DFT results

HSE06 fit to orders gives orthorhombic HfV4O6 (space group Pnma) (transition: Néel) a T_N^MF (HSE06, energy mapping) of 1322 K, a Curie–Weiss temperature ΘCW from a spin-model fit to HSE06 energies of magnetic orders of -1821 K, a magnon bandwidth from HSE06 energy mapping of 256 meV and a spin-wave speed c from a spin model fitted to HSE06 energies of magnetic orderings of 57.1 km s⁻¹.
HSE06 fit to orders predicts that monoclinic Mn2VO5 (space group C2/c) (transition: Néel) has a T_N^MF (HSE06, energy mapping) of 133 K and a Curie–Weiss temperature ΘCW from a spin-model fit to HSE06 energies of magnetic orders of -117 K.
HSE06 fit to orders predicts that Li2AgF6 (space group P42/mnm) (transition: Néel) has a T_N^MF (HSE06, energy mapping) of 36 K, a Curie–Weiss temperature ΘCW from a spin-model fit to HSE06 energies of magnetic orders of -35 K and a magnon bandwidth from HSE06 energy mapping of 19 meV.
HSE06 fit to orders gives V2SiO4 (space group Fd-3m) (transition: Néel) a T_N^MF (HSE06, energy mapping) of 702 K and a Curie–Weiss temperature ΘCW from a spin-model fit to HSE06 energies of magnetic orders of -2169 K.
HSE06 fit to orders gives trigonal AlMo2(BO3)3 (space group P-3c1) (transition: Néel) a T_N^MF (HSE06, energy mapping) of 37 K, a Curie–Weiss temperature ΘCW from a spin-model fit to HSE06 energies of magnetic orders of -93 K, a magnon bandwidth from HSE06 energy mapping of 10 meV and a spin-wave speed c from a spin model fitted to HSE06 energies of magnetic orderings of 3.4 km s⁻¹.
HSE06 fit to orders predicts that MgV2O3 (space group I4/mmm) (transition: Néel) has a T_N^MF (HSE06, energy mapping) of 607 K, a Curie–Weiss temperature ΘCW from a spin-model fit to HSE06 energies of magnetic orders of -1763 K, a magnon bandwidth from HSE06 energy mapping of 163 meV and a spin-wave speed c from a spin model fitted to HSE06 energies of magnetic orderings of 49.7 km s⁻¹.
HSE06 fit to orders predicts that rhombohedral Ba2Ni2O5 (space group R32) (transition: Néel) has a T_N^MF (HSE06, energy mapping) of 328 K, a Curie–Weiss temperature ΘCW from a spin-model fit to HSE06 energies of magnetic orders of -305 K, a magnon bandwidth from HSE06 energy mapping of 58 meV and a spin-wave speed c from a spin model fitted to HSE06 energies of magnetic orderings of 19.9 km s⁻¹.
HSE06 fit to orders predicts that orthorhombic CuMnTeO5F (space group Pna2_1) (transition: Néel) has a T_N^MF (HSE06, energy mapping) of 73 K, a Curie–Weiss temperature ΘCW from a spin-model fit to HSE06 energies of magnetic orders of -30 K, a magnon bandwidth from HSE06 energy mapping of 34 meV and a spin-wave speed c from a spin model fitted to HSE06 energies of magnetic orderings of 3.4 km s⁻¹.
HSE06 fit to orders gives orthorhombic BiFe2SbO6 (space group Cmc2_1) (transition: Néel) a T_N^MF (HSE06, energy mapping) of 566 K, a Curie–Weiss temperature ΘCW from a spin-model fit to HSE06 energies of magnetic orders of -660 K, a magnon bandwidth from HSE06 energy mapping of 59 meV and a spin-wave speed c from a spin model fitted to HSE06 energies of magnetic orderings of 23.8 km s⁻¹.
HSE06 fit to orders predicts that orthorhombic FeOsO4 (space group P2_12_12) (transition: Néel) has a T_N^MF (HSE06, energy mapping) of 1166 K and a Curie–Weiss temperature ΘCW from a spin-model fit to HSE06 energies of magnetic orders of -817 K.
HSE06 fit to orders predicts that monoclinic FeCN3H6S2 (space group C2/c) (transition: Néel) has a T_N^MF (HSE06, energy mapping) of 2029 K, a Curie–Weiss temperature ΘCW from a spin-model fit to HSE06 energies of magnetic orders of -2037 K, a magnon bandwidth from HSE06 energy mapping of 209 meV and a spin-wave speed c from a spin model fitted to HSE06 energies of magnetic orderings of 87.1 km s⁻¹.
HSE06 fit to orders gives Li3YMn2Zr2N6 (space group Cm) (transition: Néel) a T_N^MF (HSE06, energy mapping) of 879 K, a Curie–Weiss temperature ΘCW from a spin-model fit to HSE06 energies of magnetic orders of -958 K, a magnon bandwidth from HSE06 energy mapping of 90 meV and a spin-wave speed c from a spin model fitted to HSE06 energies of magnetic orderings of 34.2 km s⁻¹.
HSE06 fit to orders gives orthorhombic Ni2PtO4 (space group Cmmm) (transition: Néel) a T_N^MF (HSE06, energy mapping) of 309 K, a Curie–Weiss temperature ΘCW from a spin-model fit to HSE06 energies of magnetic orders of -324 K, a magnon bandwidth from HSE06 energy mapping of 87 meV and a spin-wave speed c from a spin model fitted to HSE06 energies of magnetic orderings of 31.1 km s⁻¹.
HSE06 fit to orders predicts that Nb2VS4 (space group Pbcn) (transition: Néel) has a T_N^MF (HSE06, energy mapping) of 624 K, a Curie–Weiss temperature ΘCW from a spin-model fit to HSE06 energies of magnetic orders of -601 K, a magnon bandwidth from HSE06 energy mapping of 109 meV and a spin-wave speed c from a spin model fitted to HSE06 energies of magnetic orderings of 45.9 km s⁻¹.
Experimentally, CuMn2O4 (Fd-3m) has a Curie-Weiss temperature of -284 K. HSE06 fit to orders predicts that CuMn2O4 (space group P21/c) (transition: Néel) has a T_N^MF (HSE06, energy mapping) of 220 K and a Curie–Weiss temperature ΘCW from a spin-model fit to HSE06 energies of magnetic orders of -266 K.
HSE06 fit to orders predicts that monoclinic VB2O4 (space group C2/c) (transition: Néel) has a T_N^MF (HSE06, energy mapping) of 1229 K, a Curie–Weiss temperature ΘCW from a spin-model fit to HSE06 energies of magnetic orders of -1246 K, a magnon bandwidth from HSE06 energy mapping of 211 meV and a spin-wave speed c from a spin model fitted to HSE06 energies of magnetic orderings of 70.9 km s⁻¹.